Computed values

Ge(001)-(2×1) with its surface layer replaced by Si, otherwise H-covered, reaction Cl* + H* → HCl(g) (recombinative desorption) with one atom from each of two neighbouring top atoms that aren't dimerised (SiH-Cl and SiH-H), 2.56 nm² surface cell
functional: transition-state theory on HSE06-D3(BJ)//r2SCAN+rVV10
remark: r2SCAN+rVV10 missed its lab check on barriers; a lower path may exist
lg(k/s⁻¹) at 300 °C: -5.9
lg(k/s⁻¹) at 400 °C: -3.1
lg(k/s⁻¹) at 500 °C: -1.0

amorphous TiO2 with 4.1 OH per nm², reaction [C4H9O3P]H* + MoCl5 → [C4H9O3P]MoCl4* + HCl at a full inhibitor layer of butylphosphonic acid (bound by BuPO3H2 + OH* → PC4H10O3* + H2O; 3.4 per nm²), 1.46 nm² cell
functional: rev-vdW-DF2//r2SCAN+rVV10
remark: not checked against measurements; one patch of a glass that a learned potential made
overall reaction energy, separated reactants to separated products: 0.32 eV

reaction Mo(N(CH3)2)4* + O* → Mo(CH3NCH2)(N(CH3)2)3* + OH* on Mo(110)
functional: r2SCAN+rVV10//rev-vdW-DF2
remark: this method puts whole depositions too far uphill
ΔrE for separately adsorbed species: -0.13 eV

one Zn atom on free-standing monolayer 1H-WSe2 with one Se vacancy in the upper face, where it lands from above
functional: r2SCAN+rVV10
net Bader charge of Zn: 0.02 e
Hirshfeld moment on Zn: 0.00 μB
total magnetic moment: 0 μB
minimum Zn–Se distance: 3.75 angstrom
minimum Zn–W distance: 4.12 angstrom

self-trapped holes (a peroxide at charge +2) in amorphous In-Ga-Zn oxide (In:Ga:Zn = 1:1:4), on atoms within a few Å of an O site at the top of the valence band, originally bonded to Zn at 1.87 Å, Zn at 1.94 Å, Zn at 1.96 Å, Fermi level at the conduction band minimum, against the perfect film
functional: r²SCAN
remark: a learned potential made the glass; not checked against measurements, and a related check on crystals missed; a single hole may be bound too weakly; one site in one model; a lower form of another sort isn't counted; the holes would rather be in the valence band
E^f (q = +1): 1.66 eV

TiSi2 (Fddd, No. 70), gallium diffusion by exchange with a vacancy, Si sublattice, paired with V_Si, lattice parameters a < b < c, rich limits at the elemental references or the onset of spontaneous vacancy formation, other compounds not considered
functional: optB86b-vdW on r2SCAN geometries
remark: the same calculation in r2SCAN missed its lab check; diffusion in real samples may be far faster
activation energy of diffusion with equilibrium vacancies, Ti-rich: 2.21 eV
activation energy of diffusion with equilibrium vacancies, Si-rich: 3.03 eV

NH2/H-terminated AlN(10-10), with one NH2 per surface Al and one H per surface N, reaction N-H* + N-Hf(NH2)3* → (N)2Hf(NH2)2* + NH3 (condensation; following N-H* + HfCl4 → N-HfCl3* + HCl and then N-HfCl3* + NH3 → N-HfCl2(NH2)* + HCl and then N-HfCl2(NH2)* + NH3 → N-HfCl(NH2)2* + HCl and then N-HfCl(NH2)2* + NH3 → N-Hf(NH2)3* + HCl; the grafted Hf is bonded to one NH and one NH2 of the surface), 0.93 nm² surface cell
functional: ωB97M-V//r2SCAN+rVV10
remark: not checked against measurements
reaction energy with products at infinite separation: 1.57 eV
best-site reaction energy, products separated: -0.25 eV
energy of reaction to the adsorbed products (desorption not included): 0.30 eV
desorption energy of the gaseous product: 1.27 eV

water-induced Si–N bond scission in aqueous Si(OH)3-NHCH3 (a molecular model of SiCN), in neat water with 3 additional explicit waters, associative route
functional: DLPNO-CCSD(T)/CBS//B3LYP-D4 plus ωB97M-V/SMD solvation
remark: this method missed its lab check; the change with temperature is unreliable; ωB97M-V's Si-N barriers are far below those from measured etch rates
lg(k/s⁻¹) per bond from Eyring theory in pure H2O at 80 °C: 2.7
lg(k/s⁻¹) per bond from Eyring theory in pure H2O at 160 °C: 2.7

melt-quenched amorphous InGaZnO4 (quench rate 270 K/ps), In atom (bonded to 6 O; 3.03 Å from the defect) at an O vacancy holding two H (charge 0; as two H on metals; the missing O was bonded to 1 In, 1 Ga and 2 Zn; nearest metals Ga at 1.8 Å, Zn at 2.0 Å, In at 2.2 Å, Zn at 2.3 Å and In at 3.6 Å)
functional: r²SCAN
remark: not checked against measurements; a learned potential made the glass; with the core hole its sign may differ
In 1s BE shift (initial state only) vs. mean In BE of the defect-free film: 0.52 eV
initial-state In 1s core-level binding energy shift relative to the same atom in the defect-free structure: 0.02 eV

gas-phase reaction TaF4(NMe2) → TaF4 + NMe2
functional: a collision-limit estimate on ωB97M(2)//PBE0-D3(BJ)
remark: not checked against measurements
maximum possible log10 k∞ at 200 °C, k∞ in s⁻¹: -21.1
maximum possible log10 k∞ at 300 °C, k∞ in s⁻¹: -14.1
maximum possible log10 k∞ at 400 °C, k∞ in s⁻¹: -9.1

N(CH3)2 group transfer from adsorbed Al(N(CH3)2)(CH3) to the Al-terminated Al3Ta(110) surface leaving adsorbed Al(CH3)
functional: rev-vdW-DF2
remark: this method puts whole depositions too far uphill
ΔrE for separately adsorbed species: 0.53 eV

RP-type layered perovskite Sr2TiO4, I4/mmm film, (001) orientation, biaxial strain of +0.5%, a ≤ b along the ideal Ruddlesden-Popper axes
functional: GGA-PBEsol
remark: not checked against measurements
a-axis lattice constant: 3.891 angstrom
b-axis lattice constant: 3.891 angstrom
lattice parameter c: 12.457 angstrom
Vf.u.: 94.32 Å³
⟨B–X–B⟩ angle (B = octahedral cation, X = bridging anion): 180.0 degrees

zincite (ZnO), point defect Ru(Zn), charge +3, spin 1/2, about Cs symmetry, nucleus: Ru with 5 O at 1.77 to 2.08 Å, part of the defect and with the most spin
functional: HSE
remark: transition-metal guests' couplings missed their lab check; the orbital term is left out, and may be large
weakest principal component of the ruthenium-101 hyperfine interaction: 17.2 MHz
A(¹⁰¹Ru) principal component of intermediate magnitude: 51.6 MHz
principal ¹⁰¹Ru hyperfine coupling constant (largest in magnitude): 135 MHz
core-polarization part of the isotropic ¹⁰¹Ru hyperfine coupling: 20.8 MHz

MgO (Fm-3m, No. 225), N(O)-Na(Mg), charge +3, C1 symmetry, local vibrational mode: the highest of 3
functional: r²SCAN
proportion of the vibrational mode's kinetic energy localised on the nitrogen of the defect: 0.58
squared amplitude of the normalised mass-weighted eigenvector on one O atom at a distance of 1.39 Å from the defect N: 0.22
squared amplitude of the normalised mass-weighted eigenvector on one O atom at a distance of 1.40 Å from the defect N: 0.18
angle between ⟨111⟩ and the displacement of the defect N atom: 25 degrees

amorphous SiO2 with 4.1 OH per nm², C atom (in C7H9O2Si; bonded to 3 H and O) of the adsorbed product of the step O-SiPh(OMe)2* + H2O → O-SiPh(OH)(OMe)* + MeOH (earlier: SiPh(OMe)3 binds at O-H and loses OMe as MeOH), coverage 0.69 per nm²
functional: r2SCAN ΔSCF on r2SCAN+rVV10 geometries
remark: its lab check passed, but had no case like this; one small patch, and a learned potential made the glass; the surface is metastable, as it has a lower form; the product may have lower forms
C 1s binding energy (referenced to the vacuum level of the adsorbate-free surface, calibrated to one measured line): 292.46 eV

RuAl(110)/TiN(111) CSL heterointerface (N-terminated TiN) with interstitial B, 1 solute per 1.64 nm², 13:21 surface unit cell match, twist angle 11.3°, TiN strain 1.7% and -1.2%
functional: GGA-PBEsol
remark: the same calculation in r2SCAN missed its lab check; an idealized interface, with no sites tried inside the TiN
Rice-Wang change in work of separation per solute atom, solute on the TiN fracture surface (negative if embrittling): -2.12 eV

product adduct in the gas-phase ligand-exchange reaction of NbF5 with Si2H6 to give NbHF4 and SiH3SiH2F, singlet spin state
functional: ωB97M-V//ωB97X-D3(BJ)
remark: not checked against measurements
enthalpy relative to the separated reactants at 298 K: 11.5 kJ/mol

the gas-phase ion-pair formation e⁻ + MgCl(NH2) → MgCl⁺ + NH2⁻ + e⁻
functional: CCSD(T)//ωB97X-D3(BJ)
remark: not checked against measurements
reaction threshold energy from thermochemistry at 0 K: 10.56 eV

clean Ru(0001), ordered monolayer of the carboxylic acid C13H26O2 (R-COOH → RCOO* + ½ H2, R = dodecyl), molecular coverage 3.97 nm⁻², 1 per periodic cell
functional: r2SCAN+rVV10 on rev-vdW-DF2 geometries
remark: this kind of calculation missed its lab check; such changes were mostly too negative
work function change upon coating: -1.73 eV

clean Cu(100), ordered monolayer of the carboxylic acid C11H5F17O2 (R-COOH → RCOO* + ½ H2, R = 1H,1H,2H,2H-perfluorodecyl), molecular coverage 2.25 nm⁻², 1 per periodic cell
functional: r2SCAN+rVV10 on rev-vdW-DF2 geometries
remark: not checked against measurements
reaction energy per molecule relative to the uncoated surface and gas-phase molecules (negative = favorable): -2.02 eV
substrate workfunction (WF) before SAM deposition: 4.65 eV

monoclinic HfO2 (P21/c, No. 14), Nb(Hf)-v(O), O site, CN = 3 (Hf), d_avg = 2.08 Å, M = 1 μB (q = +2), 0 μB (q = +1)
functional: r²SCAN
remark: such values missed their lab check
relaxation energy in charge state +2, from the equilibrium geometry of charge state +1: 0.94 eV
Huang–Rhys S of the final charge state +2 after a vertical transition at the geometry of charge state +1: 31
effective mode energy in charge state +2, one-dimensional +2/+1 configuration coordinate: 23 meV
relaxation energy in charge state +1, from the equilibrium geometry of charge state +2: 0.90 eV
Huang–Rhys S of the final charge state +1 after a vertical transition at the geometry of charge state +2: 30
effective mode energy in charge state +1, one-dimensional +2/+1 configuration coordinate: 23 meV

gaseous SnH2(NMe2)2, name: bis(dimethylamido)dihydridotin
functional: r2SCAN-D4//ωB97X-D3(BJ)
remark: not checked against measurements; the ion is at best metastable
EA (adiabatic): 0.24 eV
anion vertical detachment energy: 1.29 eV

SiMe3(NHSiMe3) adsorbed on bare RuAl(110), coverage 1.00 per nm², reacted: split into Si2C5H16N (on Ru) and CH3 (on Ru), 1 Si-C bond opened
functional: rev-vdW-DF2
remark: the same calculation in r2SCAN+rVV10 missed its lab check; other products may be lower
energy change on reactive adsorption of the gas-phase molecule (negative if exothermic): -1.82 eV

In-Ga-Zn oxide (amorphous, 1:3:6 metal atomic ratio), O atom (neighbours Ga at 1.79 Å (which has 4 O), Zn at 1.89 Å (4 O), Zn at 1.97 Å (5 O)), non-defective cell, melt-quench realization 2, spectrum broadened by 1 eV, photon energies calibrated using the experimental ZnO peak
functional: r2SCAN with a full core hole
remark: such values missed their lab check; a learned potential made the glass
E_onset (O K-edge, σ = 0.25 Mb): 532.38 eV
O K-edge XAS centroid (528–548 eV): 538.70 eV
photon energy of the 1st of 2 absorption maxima at the oxygen K edge: 535.7 eV
energy of the 2nd of 2 maxima in the oxygen K-edge X-ray absorption spectrum: 541.8 eV